Computed values

With r²SCAN, we obtain for Nb2Fe (I4_1/amd) a mean atomic volume of 16 Å3/atom. With r2SCAN+rVV10, we obtain for Nb3Te5 (C2/m) a mean atomic volume of 26 Å3/atom. With r²SCAN, we obtain for SrYO2 (Pca2_1) a mean atomic volume of 21 Å3/atom. Calculations on BaScCo3 (P3m1) with r²SCAN yield a mean atomic volume of 24 Å3/atom. Calculations on TiGaSn (Cmmm) with r²SCAN yield a mean atomic volume of 19 Å3/atom. Calculations on Ba2SmMgN3 (P2_1) with r²SCAN yield a mean atomic volume of 20 Å3/atom. Calculations on Ti2Zn3Si (Pmm2) with r²SCAN yield a mean atomic volume of 15 Å3/atom. Calculations on Mg3ScN3 (P-31m) with r²SCAN yield a mean atomic volume of 12 Å3/atom. Calculations on Y4InN5 (R-3m) with r²SCAN yield a mean atomic volume of 14 Å3/atom. Calculations on ordered Cs0.75Rb0.25Ge0.25Si0.75 (P-43n) with r²SCAN yield a mean atomic volume of 39 Å3/atom. With r²SCAN, we obtain for Mn5NiSi6 (P2_1) a mean atomic volume of 12 Å3/atom. Calculations on InMo3S3 (P6_3/m) with r2SCAN+rVV10 yield a mean atomic volume of 20 Å3/atom. Calculations on NaReO3 (P4/mbm) with HSE06 yield a mean atomic volume of 11 Å3/atom. With r²SCAN, we obtain for SrRu2Si (Cmcm) a mean atomic volume of 19 Å3/atom. With r²SCAN, we obtain for CaTiO (P-3m1) a mean atomic volume of 16 Å3/atom. Calculations on BaMoS3 (Pnma) with r²SCAN yield a mean atomic volume of 23 Å3/atom.